Computed values

amorphous Si–B–Al–Mg–O (22.9 at.% Si, 8.6 at.% B, 2.5 at.% Al, 1.8 at.% Mg and 64.2 at.% O) was studied in r2SCAN (remark: a learned potential made the glass), where its static dielectric constant equals 4.23.
Within r2SCAN, amorphous Si–Al–O (31.9 at.% Si, 1.7 at.% Al and 66.4 at.% O) (remark: a learned potential made the glass) is found to have a ΔE_form of -2.914 eV per atom.
amorphous Si–Ca–O–N (21.8 at.% Si, 20.1 at.% Ca, 47.1 at.% O and 11 at.% N) was studied in r²SCAN+rVV10 (remark: a learned potential made the glass), where its density ρ equals 2.871 g/cm³, its E equals 84.1 GPa, its mean number of nearest neighbours around a cation equals 5.03, its average bond length equals 2.097 angstrom and its per-atom formation energy equals -2.83 eV per atom.
Within HSE06, amorphous Al–Si–Ti–O (22.6 at.% Al, 12.6 at.% Si, 1.9 at.% Ti and 62.9 at.% O) (remark: a learned potential made the glass) is found to have a theoretical band gap including tail states of 4.69 eV.
Within r²SCAN with HSE06's shift, amorphous Ca–Al–Si–O (16.6 at.% Ca, 15.8 at.% Al, 9.1 at.% Si and 58.5 at.% O) (remark: a learned potential made the glass) is found to have a theoretical optical band gap Eg from the Tauc plot of 5.79 eV and a real part of the refractive index at 633 nm of 1.651.
Within r²SCAN with HSE06's shift, amorphous GaGeTeSe (atomic ratio Ga:Ge:Te:Se = 12:25:42:21) (remark: a learned potential made the glass) is found to have a real part of the refractive index at 1550 nm of 3.681.
Within r2SCAN, amorphous Si83Ta17 oxynitride with 12% N (remark: a learned potential made the glass) is found to have a ΔE_form of -2.618 eV per atom.
amorphous Al–Si–Zr–Hf–O–N (20.5 at.% Al, 11.3 at.% Si, 5.6 at.% Zr, 2.8 at.% Hf, 38.8 at.% O and 20.9 at.% N) was studied in r²SCAN with HSE06's shift (remark: a learned potential made the glass), where its theoretical optical band gap Eg from the Tauc plot equals 4.26 eV and its real part of the refractive index at 633 nm equals 1.941.
amorphous Si93Mg7 oxynitride with 45% N was studied in r²SCAN+rVV10 (remark: a learned potential made the glass), where its density ρ equals 2.768 g/cm³, its E equals 160 GPa, its mean number of nearest neighbours around a cation equals 4.09, its average bond length equals 1.724 angstrom and its per-atom formation energy equals -2.02 eV per atom.
amorphous B61P22Ca17 oxide was studied in r²SCAN+rVV10 (remark: a learned potential made the glass), where its density ρ equals 2.435 g/cm³, its E equals 53.5 GPa, its mean number of nearest neighbours around a cation equals 3.94, its average bond length equals 1.701 angstrom and its per-atom formation energy equals -2.65 eV per atom.
amorphous Ge–Ta–Pb–La–O (16.6 at.% Ge, 9.2 at.% Ta, 4.8 at.% Pb, 3.4 at.% La and 66 at.% O) was studied in r2SCAN (remark: a learned potential made the glass), where its static dielectric constant equals 12.4.
Within r²SCAN with HSE06's shift, amorphous GaGeTeSe (atomic ratio Ga:Ge:Te:Se = 30:25:12:33) (remark: a learned potential made the glass; this method failed a lab check: Tauc gap, between like materials) is found to have a theoretical optical band gap Eg from the Tauc plot of 1.03 eV.